HfS₂Br₂ (space group C2/m) was studied in rev-vdW-DF2, where its electron effective mass m* equals 1.23 m₀. TiCaCl₅ (space group C2/c) was studied in HSE06 hybrid DFT (remark: doubtful), where its electron effective mass m* equals 2.73 m₀.